Computed values

monoclinic BeCu2GeS4 (space group C2, No. 5) was studied in HSE06, where its V/N equals 17.3 Å³ per atom.
Within SCAN, rhombohedral LaInAl2O6 (space group R32, No. 155) is found to have an effective mass of electrons of 0.37 m₀.
rhombohedral Sc2FeCo3 (space group R-3m, No. 166) was studied in WC, where its D(E) averaged from about 0.2 eV below to about 0.2 eV above E_F equals 1.104 states/eV per atom, its electron spin polarization in an energy window around E_F equals -35.63 % and its largest local spin magnetic moment μ_spin equals 2.110 Bohr magnetons.
CSi5 (space group P3m1) was studied in PBEsol, where its enthalpy of formation equals 0.25 eV per atom.
Within r²SCAN, tetragonal U2OsC2 (space group I4/mmm, No. 139) (ε_biax = +2.4% in the (001) plane) (remark: doubtful; without LO-TO splitting) is found to have an ω_max(Γ) of 614 cm^-1.
Within HLE17, Ag2AuGaF6 (space group C2/m) is found to have a hole effective mass m_h* harmonically averaged over directions of 2.864 m₀.
rhombohedral CaYB2Se6 (space group R-3, No. 148) was studied in r²SCAN, where its calculated band-gap energy equals 0.00 eV.
IrPtGe2Si2 (space group R-3m) (-1.2% biaxial strain in the (0001) plane) was studied in r²SCAN, where its V/N equals 16.4 Å³ per atom.